Simulation summary

Within DFT (r2SCAN), the (100) surface of WMoIrAg [Pmma] (8.9 Å film) is found to have a mean distance to the nearest neighbour of 2.599 Å, a distance between the film's outermost nuclei of 7.996 Å and a shortest distance between two atoms of 2.400 Å.
Within hybrid DFT (HSE06), chromium incorporated on the aluminum sublattice in CuAlTe₂ (copper aluminum ditelluride) [I4̄2d] (1 in every 8 substituted) (remark: doubtful: it includes the strain energy of another functional's geometry) is found to have a substitution energy of 1.45 eV.